DFT-r2SCAN run on ScNi₃Al₉ (space group #155) finished: average Bader charge of Ni = -4.25 e, average Bader charge of Al = 1.26 e
DFT-r2SCAN run on ScIrPtIn (space group #119) finished: iridium electric field gradient (Vzz) = 7.65 ×10²¹ V/m², ηQ(Ir) = 0.00
r²SCAN+rVV10 run on PbSe (space group #194) finished: N(EF) including spin-orbit coupling = 0.01 per eV per atom
DFT-r2SCAN run on Ti2CrAg (space group P4/mmm) finished: mean spins by Hirshfeld partitioning (Cr) = 2.28 μB